DFT results

cubic ordered Mg0.75Hg0.25(110) surface (Pm-3m) by r2SCAN meta-GGA → vacuum work function 3.82 eV
CaIn2SbAs (P-3m1) by a learned potential, on a structure that the potential relaxed and DFT didn't → equilibrium volume V_0 from ML force field relaxation only (no DFT relaxation) 28.66 A^3/atom, formation energy from a machine-learning potential on its own relaxed structure without DFT relaxation -0.591 eV per atom, ΔE_MLIP vs. competing phases (MLIP-relaxed, not DFT-relaxed) 21 meV per atom